Simulation summary

formula & symmetry & theory & result \\
\hline
AlRu$_3$La$_2$ & P6$_3$/mmc, hexagonal & DFT (r2SCAN) & g(E$_F$) 0.73 per eV per atom \\
TcFrF$_6$ & R$\bar{3}$m, rhombohedral & DFT (r2SCAN) & volume per atom 19.5 Å^3/atom \\